First-principles data

Formula	Space group	Case	Theory	Remark	Defect formation energy [eV]
Sr₂LaNbN₄	Pmn2₁, No. 31	neutral La self-interstitial (Laᵢ), 32-atom cell, chemical potentials of the pure elements	MS2	doubtful: it includes the strain energy of another functional's geometry	3.62
YFe₆Ga₆	Immm, No. 71	neutral Ga monovacancy (VGa) (site 3 of 3), 26-atom cell, chemical potentials of the pure elements	MS0	doubtful: it includes the strain energy of another functional's geometry	2.80